According to r2SCAN meta-GGA, cubic intermetallic HfTaMn$_2$ (space group Fm$\bar{3}$m, no. 225) has a magnetic moment of 0.13 μB per atom. According to HISS, monoclinic AmS$_2$ (americium sulfide) (space group P2$_1$/m, no. 11) (remark: not the ground state) has a magnetic moment of 0.02 μB per atom. As measured, Fe3O4 (inverse spinel, Fd-3m) has a saturation moment per atom of 0.586 μB (low temperature). According to DFT (PBEsol), Fe3O4 (space group Cmcm) (remark: not the ground state) has a magnetic moment of 1.32 μB per atom. According to r2SCAN meta-GGA, Co3Ni (space group Pm-3m) (at 8 GPa) has a magnetic moment of 1.53 μB per atom. At the r2SCAN meta-GGA level, orthorhombic intermetallic CoPt$_6$Ni$_5$ (space group Cmmm, no. 65) shows a magnetic moment of 0.74 μB per atom. At the DFT-LDA level, orthorhombic intermetallic PtCo$_3$ (space group Imm2, no. 44) shows a magnetic moment of 1.31 μB per atom. At the DFT (PBEsol) level, tetragonal intermetallic Sc$_2$CrCu$_9$ (space group P4/mmm, no. 123) (using the Sc$_2$CrNi$_9$ cell parameters) shows a magnetic moment of 0.35 μB per atom. At the DFT-LDA level, tetragonal FeN (iron nitride) (space group I4/mmm, no. 139) shows a magnetic moment of 0.00 μB per atom. At the DFT-LDA level, tetragonal UAu$_2$Ge$_2$ (uranium gold germanide) (space group I4/mmm, no. 139) (remark: not the ground state) shows a magnetic moment of 0.53 μB per atom. At the r²SCAN+D3(BJ) level, trigonal HfZrV$_2$N$_4$ (hafnium zirconium vanadium nitride) (space group P3m1, no. 156) shows a magnetic moment of 0.20 μB per atom. At the HSE06 hybrid DFT level, trigonal VZrS$_2$Se$_2$ (space group P$\bar{3}$m1, no. 164) (external pressure of 3 GPa) shows a magnetic moment of 0.18 μB per atom. At the DFT (PBEsol) level, monoclinic Mg$_2$Ru$_3$O$_8$ (magnesium ruthenium oxide) (space group C2/m, no. 12) (remark: doubtful) shows a magnetic moment of 0.17 μB per atom. According to TM, trigonal Sr$_2$YFe$_3$O$_9$ (strontium yttrium iron oxide) (space group P$\bar{3}$m1, no. 164) has a magnetic moment of 0.66 μB per atom. According to DFT (PBEsol), monoclinic intermetallic Ta$_2$CrFeRu$_2$ (space group C2/m, no. 12) (+4.5% strain along [100], no Poisson relaxation) has a magnetic moment of 0.21 μB per atom. At the HSE06 hybrid DFT level, NiZrO3 (space group R-3) shows a magnetic moment of 0.40 μB per atom. At the BLYP level, monoclinic intermetallic MnAg$_2$ (space group C2/m, no. 12) shows a magnetic moment of 0.00 μB per atom. At the r2SCAN meta-GGA level, monoclinic intermetallic Pd$_3$Co$_2$In$_2$ (space group C2/m, no. 12) ((100) plane strained biaxially by +3%, remaining dimensions unchanged) shows a magnetic moment of 0.58 μB per atom. At the DFT (PBEsol) level, Co2In3 (space group P-3m1) shows a magnetic moment of 0.14 μB per atom. At the BLYP level, monoclinic intermetallic Ir$_2$CoZn (space group C2/m, no. 12) (magnetic ordering: 120° spiral) shows a magnetic moment of 0.00 μB per atom. According to r2SCAN meta-GGA, monoclinic CuCoSb$_2$O$_7$ (space group C2, no. 5) (external pressure of 8 GPa) has a magnetic moment of 0.36 μB per atom. At the r2SCAN meta-GGA level, tetragonal intermetallic YCrCo$_6$ (space group P4/mmm, no. 123) (remark: doubtful) shows a magnetic moment of 0.56 μB per atom. At the LDA (VWN) level, PtNi2 (space group P-3m1) (on the lattice of CoNi2) shows a magnetic moment of 0.45 μB per atom. At the LDA+U level, tetragonal K$_3$CrO$_4$ (potassium chromium oxide) (space group I$\bar{4}$2m, no. 121) shows a magnetic moment of 0.12 μB per atom. According to DFT (PBEsol), Sr3Fe3Si2NbO14 (space group P321) (spins parallel) has a magnetic moment of 0.65 μB per atom.